compound  symmetry  system  method  remark  result
Mg5ZnO6  R3, rhombohedral  substitutional Ag on the Mg site (Ag_{Mg}) (site 3 of 3), 1 in every 20 substituted  DSH  doubtful  theoretical maximum gap around the Fermi energy 3.887 eV
BaNb6AgO9  Cm, monoclinic  close dopant pair  DFT (r2SCAN)  -  minimum Ag–Ag separation 2.669 Å